First-principles data

Calculations on HfOsP (P-62m) (r2SCAN structure) with r2SCAN with spin–orbit coupling yield a ⟨vF⟩ of 3.52 ×10⁵ m/s.